Calculated properties

thermal ALD of Ir on Ir(111) from Ir(MeCp)(cod), then N2H4 (doses: 10 Pa for 2 s then 100 Pa for 10 s, with 5 s purges, cod: 1,5-cyclooctadiene) was studied in a mean-field microkinetic model on r²SCAN+rVV10//rev-vdW-DF2 (worse than guessing on published processes) (remark: this model missed its lab check; the model has no sink for the precursor's carbon, so any that stays limits growth; self-limited growth, with solid C favoured), where its net growth per cycle of iridium at a deposition temperature of 400 °C equals 0.59 atoms/nm².